Task: estimate the DFT (r2SCAN) result for a Ga atom (bonded to 4 O; 2.61 Å from the defect) at an O vacancy (charge +2; the missing O was bonded to 1 In and 2 Ga; nearest metals In at 2.1 Å, Ga at 2.6 Å, Ga at 2.6 Å, In at 3.3 Å and Zn at 3.4 Å) in amorphous InGaZnO4 of low density (5.53 g/cm³) (remark: such values missed their lab check; a learned potential made the glass).
Answer: C_Q(⁷¹Ga) -19.5 MHz and electric-field-gradient (EFG) asymmetry η 0.84